DFT results

YRu₂ (space group No. 227) was studied in DFT-r2SCAN, where its avg. Bader vol. (Y) equals 14.3 Å^3 and its avg. Bader vol. (Ru) equals 19.4 Å^3.